Calculated properties

Within PBEsol, CaNi2Ga2 in P4/nmm is found to have a minimum optical phonon frequency ω_min at the Γ point (imaginary modes negative) of 59.69 cm⁻¹.